In$_{5}$NiMg (P4/mmm, #123), Ca atom occupying a Mg lattice site (CaMg), sublattice concentration 1/4 / r2SCAN meta-GGA / energy of substitution: -1.61 eV
ZnTiMg (001) surface (P4/nmm, #129), film thickness 10.3 Å / PBEsol+DMFT / largest long-lived d-shell local moment in the paramagnetic state: 0.172 Bohr magnetons / maximum instantaneous local moment of a d shell: 1.711 Bohr magnetons / quasiparticle mass renormalization: 1.172
Ta2W2S3Se5 (Pm), neutral W vacancy (next to 1 S and 5 Se), 24-atom cell, from the pure elements / MACE-MPA-0 (machine-learned potential) (remark: doubtful: it includes the strain energy of another functional's geometry) / ΔE$_{f}$: 3.39 eV
NpH2 (Fm-3m), (111) surface, 8.9 Å film / r2SCAN meta-GGA (remark: not the ground state) / workfunction: 2.47 eV